DFT results

Task: estimate the DFT-r2SCAN result for K2YGaTe4 (space group I-4).
Answer: atomic volume 41.0 Å3/atom

Q: What does r2SCAN+U+rVV10 give for VNbRb₂Br₆ (space group P-3m1)?
A: The density is 4.41 g/cm3 and the energy relative to competing phases is 60 meV per atom.